First-principles data

According to RPBE, an ordered alloy with zirconium at a site fraction x = 1/8 on the titanium sublattice of TiN (Fm-3m) (neutral Ti7ZrN8 cell of symmetry Fm-3m, in tension along [100], other stresses relaxed) (remark: not checked against measurements; earlier instabilities weren't tested; the pure host has one before its peak) has an ideal tensile strength σ_ideal at the first Cauchy stress maximum of 27.2 GPa, a nominal tensile strain at the stress maximum of 12.5 % and a relative change in theoretical tensile strength σ_th vs. the pure host of -3.9 %.